Calculated properties

Within LAK on r2SCAN geometries, a Zn atom (bonded to 4 O; 3.72 Å from the defect) (the lower in coupling of 2 such) at an O vacancy (charge +2; the missing O was bonded to 2 In and 2 Zn; nearest metals In at 2.3 Å, In at 2.6 Å, Zn at 2.7 Å, Zn at 3.0 Å and Zn at 3.1 Å) in amorphous 2:1:3 indium-gallium-zinc oxide (remark: such values missed their lab check; a learned potential made the glass) is found to have a ⁶⁷Zn C_Q of -23.7 MHz.